Substitutional Ga on the Si site (site 2 of 10) in GeSi10C [P3m1, trigonal] (substituted fraction x = 1/40) was studied in HSE, where its theoretical gap between filled and empty levels equals 0.000 eV. Within LC-ωPBE, stannite Cu2ZnGeSe4 [I-42m] is found to have a theoretical gap between filled and empty levels of 5.713 eV. Within HSE, O substituting for F (site 3 of 3) in K3Ni2F7 [I4/mmm] (1 in 14) (remark: not the ground state) is found to have a theoretical gap between filled and empty levels of 2.494 eV, a net spin moment of the cell of 9 μB and a largest spin moment on one atom of 1.851 μB. Within HSE, FeBi2HfO6 [P21/c] is found to have a theoretical gap between filled and empty levels of 2.692 eV and a largest spin moment on one atom of 3.580 μB. CsAg3Br6 (cesium silver bromide) [P1, triclinic] was studied in HSE (remark: doubtful: the k-points may have missed a band edge, or a crossing of bands), where its theoretical gap between filled and empty levels equals 0.231 eV. Within HSE, C substituting for As (8-fold site) in HfZrTiPd2Ni2As4 [Pm] (1 in 16) is found to have a theoretical gap between filled and empty levels of 0.000 eV. A neutral As monovacancy (site 4 of 7) in InGa5AlAs7 (indium gallium aluminum arsenide) [R3m, rhombohedral] (supercell size: 42 atoms) was studied in r2SCAN+D3(BJ)-ATM, where its theoretical gap between filled and empty levels equals 0.000 eV. Within HSE, substitutional Mg on the Ag site in CsAgTeS3 [P2_1/c, monoclinic] (substituted fraction x = 1/4) is found to have a theoretical gap between filled and empty levels of 0.000 eV and a largest spin moment on one atom of 0.075 μB.